r²SCAN+rVV10 gives a surface O atom (bonded to Si, and to B of the adsorbate; accepting an H bond from O; 0.7 Å below the adsorbate-free surface's top heavy atom) beside reacted BH3 (split into BH2 (on O) and H (on Si)) on a-SiO$_{2}$ with OH coverage of 4.1 nm⁻² (0.69 nm⁻² coverage) (remark: one small patch, and a learned potential made the glass; the surface is metastable, as it has a lower form; other products may be lower) a d_O-Si of 1.65 angstrom, an O–B bond length to the adsorbate of 1.37 angstrom and a r(H···A) as hydrogen-bond acceptor from O–H of 1.90 angstrom.